Calculated properties

At the HSE06 on r2SCAN+rVV10 geometries level, Hf0.5Zr0.5O2 (Pca2₁) doped with Ge at 6.25% of the cation sublattice ((001) film with εxx = εyy = -3% in the film plane, one Hf15Zr15Ge2O64 SQS supercell, homogeneous reversal, former spacer layers carrying the polarization afterwards and former polar layers acting as spacers) (remark: not checked against measurements) shows a polarisation switching barrier of 58.2 meV per formula unit. According to r2SCAN+rVV10, polar orthorhombic (Pca21) ZrO2 with Lu on 3.12% of the cation sites and Ta on 3.12% of the cation sites (stress-free, one quasi-random Zr30LuTaO64 cell, lowest unconstrained path found for polarization reversal in 32 formula units) (remark: not checked against measurements) has a polarisation switching barrier of 36.3 meV per formula unit. According to LDA, ZrO2 (Pca2₁) doped with Ti at 6.25% of the cation sublattice ((001) film with εxx = εyy = -2% in the film plane, one Zr30Ti2O64 SQS supercell, homogeneous reversal, former spacer layers carrying the polarization afterwards and former polar layers acting as spacers) (remark: not checked against measurements) has a polarisation switching barrier of 39.8 meV per formula unit, a ΔE between final and initial polarization states, E_final − E_initial, with dopants kept on their original sites of 0.0 meV per formula unit and a Ps along c (ΔP/2) of 63.1 μC/cm². At the PBEsol level, Gd- and Ta-codoped o-HfO2 (Pca2₁), Gd at 12.5% and Ta at 12.5% of the cation sublattice (0 GPa, one Hf24Gd4Ta4O64 quasirandom supercell, lowest of the unconstrained ferroelectric switching paths found, 32 formula units) (remark: not checked against measurements) shows a polarisation switching barrier of 31.1 meV per formula unit. At the PBEsol level, polar orthorhombic (Pca21) HfO2 with Ba on 3.12% of the cation sites and compensating vacancies on 1.56% of the O sites ((001) film at -1% biaxial strain, one quasi-random Hf31BaO63 cell, lowest unconstrained path found for polarization reversal in 32 formula units) (remark: not checked against measurements; the path passes a structure below both polar states) shows a polarisation switching barrier of 32.0 meV per formula unit. According to r2SCAN, wurtzite AlN with 25% Mg and 12.5% Ta on the cation sublattice (0 GPa, one Al30Mg12Ta6N48 quasirandom supercell, lowest of the unconstrained ferroelectric switching paths found, 48 formula units) (remark: not checked against measurements) has a polarisation switching barrier of 68.3 meV per formula unit. At the r2SCAN level, La-doped polar orthorhombic Hf0.5Zr0.5O2 (Pca2₁) with La on 6.25% of cation sites and charge-compensating vacancies on 1.56% of O sites (Hf15Zr15La2O63 SQS (one configuration), (111) film strained biaxially by -1%, collective polarization reversal, o-t-o path) (remark: not checked against measurements; the tetragonal structure is distorted) shows a polarisation switching barrier of 64.8 meV per formula unit, a ΔE between final and initial polarization states, E_final − E_initial, with dopants kept on their original sites of 47.9 meV per formula unit and a Ps along c (ΔP/2) of 46.9 μC/cm². According to r2SCAN+rVV10, Sc-doped wurtzite GaN with Sc on 41.7% of cation sites (biaxially strained (-1%) (0001) film, single Ga28Sc20N48 SQS, coherent polarization reversal through the layered hexagonal phase) (remark: not checked against measurements) has a polarisation switching barrier of 319.6 meV per formula unit and a ΔE between final and initial polarization states, E_final − E_initial, with dopants kept on their original sites of -1.6 meV per formula unit.